Compound	Symmetry	Functional	Volume per atom [Å³ per atom]
Cu2CdSnBi2	P-4m2	MS-PBEl	23.2